{"compound": "YMgPt2Ga4", "space_group": "Amm2", "method": "DFT (r2SCAN)", "cell volume per atom [Å3/atom]": 18}
{"compound": "TiNiZn", "space_group": "P-62m", "method": "DFT (r2SCAN)", "C_abs/V of a small sphere in water (400–700 nm) [μm²/μm³]": 13, "C_abs/V of a small sphere in water (700–1350 nm) [μm²/μm³]": 4.6}
{"compound": "BaInGa", "space_group": "P-6m2", "method": "DFT (r2SCAN)", "spectral reflectance R(λ) at 450 nm [%]": 47, "spectral reflectance R(λ) at 550 nm [%]": 33, "spectral reflectance R(λ) at 633 nm [%]": 30, "spectral reflectance R(λ) at 650 nm [%]": 35}
{"compound": "YIn3Te4", "space_group": "R-3m", "method": "r2SCAN+rVV10", "CIE 1976 lightness": 71, "CIELAB a*": -2, "CIELAB yellow-blue coordinate b*": -7, "chroma in the CIE L*a*b* colour space": 8}
{"compound": "In4BiTe2", "space_group": "C2/m", "method": "r2SCAN+rVV10", "elastic modulus c46 [GPa]": 5.0}
{"compound": "Rb2Cu2CdCl6", "space_group": "C2/m", "method": "r2SCAN+SOC", "VB spin splitting [meV]": 0.00, "spin-splitting parameter α of the valence band [eV Å]": 0.00, "conduction-band spin splitting [meV]": 0.00, "spin-splitting coefficient αCB [eV Å]": 0.00}
{"compound": "In4Sn4Bi", "space_group": "I4/mmm", "method": "DFT (r2SCAN)", "formation enthalpy [eV atom⁻¹]": 0.1}
{"compound": "Ca2Ir3PtGe4", "space_group": "P-4m2", "method": "DFT (r2SCAN)", "real dielectric function ε1(633 nm)": -8.9, "Im(ε) at 633 nm": 12}
{"compound": "RbPHSe3", "space_group": "C2/m", "method": "r2SCAN+rVV10", "me* along b [m_0]": 0.27, "electron effective mass in a direction tilted 2 degrees from the a axis [m_0]": 0.30, "effective electron mass at 2° to the ab-plane normal [m_0]": 2.7}
{"compound": "VFeCoZn", "space_group": "F-43m", "method": "DFT (r2SCAN)", "cell volume per atom [Å3/atom]": 12}
{"compound": "ordered LaPt2As1.5P0.5", "space_group": "P-4m2", "method": "DFT (r2SCAN)", "Im ε_inter at ħω = 3 eV": 12, "Im ε_inter at ħω = 5 eV": 8.3}
{"compound": "Ag4Sn2Te5", "space_group": "R-3m", "method": "r2SCAN+rVV10", "plasma energy [eV]": 2.50, "root mean square (RMS) electron velocity on the Fermi surface [×10⁵ m/s]": 3.80, "product of resistivity and mean free path [×10⁻¹⁶ Ω m²]": 33.7, "minimum unscreened plasma frequency [eV]": 1.59, "largest principal value of ωp [eV]": 2.85, "ρ0λ along the best axis [×10⁻¹⁶ Ω m²]": 26.6}